DFT results

At the HSE06@PBE level, B1 Ga1 N1 P1(11$\bar{2}$0) surface in R3m (9.6 Å slab) shows an electron affinity χ of 3.82 eV.
According to WC, wurtzite boron phosphide(10$\bar{1}$0) surface (5.5 Å slab) has an electron affinity χ of 4.34 eV.